Calculated properties

- Sn8Au3Sr3 [C2/m]: DFT (r2SCAN) computed band-gap energy (incl. SOC) 0.00 eV
- Pt2SrSb2 [P4/nmm]: DFT (r2SCAN) computed band-gap energy (incl. SOC) 0.00 eV [observed: Pt2SrSb2 (phase not stated): band gap 0 eV (a metal, no gap)]
- ZnIrRh6 [C2/m]: DFT (r2SCAN) computed band-gap energy (incl. SOC) 0.00 eV
- InSr2TeO6 [P2_1/c]: DFT (r2SCAN) computed band-gap energy (incl. SOC) 0.00 eV